Simulation summary

monoclinic ZrO2 in P21/c symmetry with an Si fraction of 6.25% on the cation sites, dopants occupying neighbouring cation planes in turn, the planes normal to c of the polar phase, fully relaxed Zr30Si2O64 supercell by r²SCAN+rVV10 (remark: the monoclinic phase is strongly distorted) => average QTAIM atomic charge of Si 3.30 e, average QTAIM atomic charge of Zr 2.68 e, average QTAIM atomic charge of O -1.36 e
tetragonal (P42/nmc) Hf0.5Zr0.5O2 doped with 6.25 at.% Si (cation basis), in-plane cell vectors of the polar phase's (111) plane scaled by -3% biaxial strain, own orientation of lowest energy, one special quasi-random Hf15Zr15Si2O64 cell by r²SCAN+rVV10 (remark: the tetragonal cell is distorted, and is tetragonal only on average) => average QTAIM atomic charge of Si 3.31 e, average QTAIM atomic charge of Hf 2.73 e, average QTAIM atomic charge of Zr 2.69 e, average QTAIM atomic charge of O -1.37 e